Calculated properties

RPBE gives off-center Cl on the Al site in Al6Re (Cmcm, no. 63) (Al site, Wyckoff position 8g) (remark: not checked against measurements; a lower pair with a displaced host atom isn't counted) a relative formation energy of Cl (most stable site = 0) under extreme Al-rich conditions, at which a native defect forms at no energy cost of 1.57 eV, a relative formation energy of Cl (most stable site = 0) under extreme Re-rich conditions, at which a native defect forms at no energy cost of 0.36 eV and a relative formation energy of Cl (most stable site = 0) at chemical potentials midway between the two limits of 0.56 eV.
GGA-PBEsol predicts that interstitial Cl in Al3Li (Pm-3m) (remark: not checked against measurements; a lower pair with a displaced host atom isn't counted) has a relative formation energy of Cl (most stable site = 0) under extreme Al-rich conditions, at which a native defect forms at no energy cost of 0.75 eV, a relative formation energy of Cl (most stable site = 0) under extreme Li-rich conditions, at which a native defect forms at no energy cost of 0.86 eV and a relative formation energy of Cl (most stable site = 0) at chemical potentials midway between the two limits of 0.81 eV.